Calculated properties

Formula & Space group & System & Theory & Remark & Result \\
\hline
Bi2 Mn1 Zr4 & No. 140 & - & r2SCAN meta-GGA & - & surface energy γ of the lowest-energy face in its most stable termination 0.77 J m⁻²; Φ (lowest-energy face, lowest-energy termination) 4.85 eV \\
ZrNb2B4 & Immm & - & r2SCAN meta-GGA & - & elongation of the equilibrium crystal shape 1.01; flatness of the Wulff construction 1.04; percentage of total facet area from the dominant form in the equilibrium morphology 40 %; mean surface energy of the equilibrium morphology 3.147 J m⁻²; energy of formation of a 5 nm nanocrystal -0.645 eV per atom; ECS sphericity 0.94 \\
Ga5 Ni1 Sc1 & No. 123 & (1 1 2) facet & r2SCAN meta-GGA & on (112), C nearest to Ga, O to Ga and Sc & final-state energy for CO$_2$ dissociation onto adjacent sites (r2SCAN) -0.30 eV \\
Pb8Zr4Ti3GeO24 & I4mm & - & r2SCANh & - & magnetization M 0.00 μB per atom \\
Ag1 Hg2 In1 S4 & No. 8 & - & HSE06+D3 & - & magnetization M 0.00 μB per atom \\
As3 Ni5 Sr1 & No. 63 & - & r2SCAN meta-GGA & - & mean atomic volume 14.9 A^3/atom \\
Cd1 Hg1 Se2 & No. 113 & - & r2SCAN+rVV10 & - & magnetization M 0.00 μB per atom \\
perovskite SrIrO$_3$ & - & (1 2 1) facet & r2SCAN meta-GGA & - & surface energy γ 1.30 J m⁻² \\